Simulation summary

clean Si₀.₂₅Ge₀.₇₅(001)-(2×1) surface of a layer commensurate with the silicon lattice (−3.0% in-plane strain), reaction SiH2Cl2(g) → SiHCl2* + H* (dissociative adsorption) at the two atoms of one dimer (bare Si and bare Si), 2.36 nm² cell
functional: rev-vdW-DF2//r2SCAN+rVV10
remark: not checked against measurements; one random arrangement of the alloy
precursor-state adsorption energy before reaction (negative = bound): -0.33 eV
ΔE_rxn from the separated reactants to the product: -2.05 eV

Si(100)-(2×1), with one H on each dimer atom, band of the C-H stretch of CH2 bonded to C and N (the lower in wavenumber of 2 such; 2 modes per cell) at the reacting site after the step Si-H* + Hf(NEtMe)4 → Si-Hf(NEtMe)3* + HNEtMe, 1.2 nm² cell
functional: DFT-PBEsol
remark: not checked against measurements; the product may have lower forms; rough, from few k-points
per-cell infrared absorption intensity summed over x and y in the surface plane: 91 km/mol

a Si dangling bond (backed by one Ge, one O and one Si) near the interface of HfO2/SiO2 on Si0.75Ge0.25(001) strained to Si, 0.6 Å into the Si0.75Ge0.25 from interface 1, the upper (001) face of Si0.75Ge0.25 against SiO2
functional: DFT-r2SCAN
remark: one site in one model; the same calculation in HSE06 failed its lab check on Si and SiC
effective U for charge state 0: 0.89 eV

InAs (F-43m), antiphase boundary on (110), after sliding sideways from the ideal structure, under 2% compressive biaxial strain in the plane, repeated every 30 Å
functional: DFT-r2SCAN
remark: not checked against measurements; the bands overlap
calculated band gap reduction: 0.136 eV
valence band maximum relative to that of the perfect crystal: 0.131 eV
E_CBM − E_CBM(perfect crystal): -0.005 eV